SnSb2Te4 (space group R-3m), sheet, 2 layers
functional: rVV10
calculated electronic band gap: 0.36 eV

zinc-blende AlP (space group F-43m), (110) surface, 9.7 Å film
functional: PBEsol
calculated electronic band gap: 0.91 eV
experimental value: bulk AlP (sphalerite, F-43m): band gap 2.5 eV (298 K)

SiO2 (0 1 0) (space group Cc), 4.4-Å-thick slab
functional: PBE0@PBE
calculated electronic band gap: 8.02 eV
experimental value: bulk SiO2 (phase not stated): band gap 9.0 eV (300 K)

In4As2PSb (space group P-42m)
functional: LAK
remark: doubtful: the gap is so narrow that the bands may be crossed or inverted
calculated electronic band gap: 0.14 eV

VTiSi2 (0 1 0) (space group Cmmm), 8.4-Å-thick slab
functional: PBEsol
calculated electronic band gap: 0.00 eV

wurtzite ZnO (10-10), 5.7-Å-thick slab
functional: PBE+D3(BJ)
calculated electronic band gap: 1.30 eV
experimental value: bulk ZnO (wurtzite, P63mc): band gap 3.37 eV (bulk)

HfPtGe2 (1 0 0) (space group Pmn2_1), 3.8-Å-thick slab
functional: PBEsol
remark: doubtful: the gap is so narrow that the bands may be crossed or inverted
calculated electronic band gap: 0.10 eV

Ga8Se5Te2S, sheet
functional: HSE06@PBE
calculated electronic band gap: 2.55 eV